{"compound": "H atom transfer from adsorbed CH2NH2 to the Si-terminated C54-TiSi2(111) surface, leaving CH2NH*", "method": "optB88-vdW//rev-vdW-DF2", "remark": "the same calculation in rev-vdW-DF2 missed its lab check", "barrier height from the adsorbed reactant to the transition state [eV]": 0.97}
{"compound": "hydrogen-passivated Si(100)-2×1 surface with a single H on every dimer atom", "system": "surface Si atom (bonded to H and 2 Si, and to Ga of the adsorbate; 0.1 Å above the adsorbate-free surface's top heavy atom) beside reacted GaCl3 (inserted into a surface Si-Si bond), coverage 0.85 per nm²", "method": "HSE06 ΔSCF on r2SCAN+rVV10 geometries", "remark": "its lab check passed, but had no case like this; other products may be lower", "silicon 2p3/2 ionisation energy referred to the adsorbate-free surface's vacuum level after calibration against a single measured line [eV]": 104.06, "binding energy offset of the silicon 2p3/2 photoemission peak from the substrate's own peak [eV]": 0.15}
{"compound": "ZnInGaO4", "space_group": "R3m", "system": "Y on Zn's site, ordered model, charge +1, no free-carrier scattering, 1e20 defects/cm³, averaged over directions", "method": "HSE06 (partly with r2SCAN force constants) + T-matrix and Boltzmann transport", "remark": "the same calculation in r2SCAN missed its lab check on dopants that give free carriers; the defect's scattering is probably a little low; the real, disordered material conducts heat much less well", "lattice thermal conductivity κL at 300 K including only the force-constant perturbation of the defect [W/m·K]": 22.0}
{"compound": "an isolated pair of neutral Br and Ir atoms", "system": "lowest electronic state found, relative to the separate atoms", "method": "scalar-relativistic LDA", "remark": "not checked against measurements; lacks spin-orbit coupling, which matters here", "potential energy of interaction with the atoms 1.1 Å apart [eV]": 130.0, "potential energy of interaction with the atoms 1.2 Å apart [eV]": 79.49, "potential energy of interaction with the atoms 1.3 Å apart [eV]": 47.97, "potential energy of interaction with the atoms 1.4 Å apart [eV]": 28.03, "potential energy of interaction with the atoms 1.5 Å apart [eV]": 15.33, "potential energy of interaction with the atoms 1.6 Å apart [eV]": 7.255}
{"compound": "wurtzite CdSe", "space_group": "P6_3mc", "system": "Na incorporated on the Cd sublattice", "method": "DD-RSH-CAM", "remark": "spin-orbit coupling matters here, and is left out; this method missed its lab check", "trap level Et − Ev (+/-) [eV]": 0.33, "trap depth Ec − Et (+/-) [eV]": 1.77}
{"compound": "(11-21)-oriented hexagonal VSi2 surface", "space_group": "P6_222", "system": "outer planes as cut: VSi2/Si/VSi/VSi2 at depths of 0.0/0.3/0.4/1.8 Å", "method": "optB88-vdW//rev-vdW-DF2", "remark": "not checked against measurements", "surface energy per unit area [J m-2]": 2.52}
{"compound": "gas-phase reaction BiH2(NEtMe) → BiH3 + MeN=CHMe", "method": "ωB97M-V//PBE0-D3(BJ)", "remark": "not checked against measurements", "enthalpy of activation at 298 K (one step) [kJ/mol]": 245.0, "Gibbs free energy of activation at 298 K and 1 bar (one step) [kJ/mol]": 247, "Gibbs free energy of activation at 500 K and 1 bar (one step) [kJ/mol]": 247, "Gibbs free energy of activation at 700 K and 1 bar (one step) [kJ/mol]": 247}
{"compound": "C", "space_group": "Fd-3m", "system": "interstitial B, neutral, 1 unpaired electron, 1e20 defects/cm³", "method": "PBEsol (partly with r2SCAN force constants) + T-matrix and Boltzmann transport", "remark": "the same calculation in r2SCAN missed its lab check; leaves out scattering by the defect's spin or reorientation; from a small supercell, whose images affect the defect strongly", "lattice thermal conductivity κL at 200 K [W/m·K]": 1220, "lattice thermal conductivity κL at 400 K [W/m·K]": 510, "lattice thermal conductivity κL at 600 K [W/m·K]": 420}